Compound; Case; Theory; Remark; Result
anatase TiO2:In,V (1 In and 1 V at Ti sites, 16-formula-unit cell); lowest-energy configuration found, zero stress, space group P1, axes of the ideal anatase cell with a ≤ b; PBEsol on r²SCAN+rVV10 geometries; this method missed its lab check; "clamped-ion permittivity ε∞,a 6.68; clamped-ion permittivity along the b axis 6.52; ε∞ (E ∥ c) 6.16"
partially F-substituted Ge(100)-(2×1) with one OH and one H per dimer and all OH on the same side of the row, 0.8 OH nm⁻² exchanged for F; surface unit cell of 1.28 nm²; r²SCAN+rVV10; this method missed its lab check on level shifts; "E_HOMO of the slab's top half (vs. vacuum level) -5.31 eV; E_CBM − E_vac for the slab's top half -3.94 eV"
a single Nb adatom at an A step (with a square microfacet) of Al(111); -; RPBE; "the same calculation in r2SCAN+rVV10 missed its lab check on metal adatoms; the adatom is metastable, as it's lower once it enters or rearranges the surface; functionals disagree on its spin"; adatom adsorption energy at the lower step edge, referenced to the isolated atom (negative if bound) -4.946 eV
CH3NCCH* → CH2NCCH* + H* on Al/Cu-terminated θ-CuAl2(101); -; rev-vdW-DF2; this method missed its lab check; Ea from the adsorbed reactant 1.20 eV